Compound, Symmetry, Case, Functional, Workfunction [eV]
CaYPt2(110), P4/mmm, 4.9-Å-thick slab, r²SCAN, 2.9
LaAg2Sn2(100), I4/mmm, 4.5-Å-thick slab, PBEsol, 4.1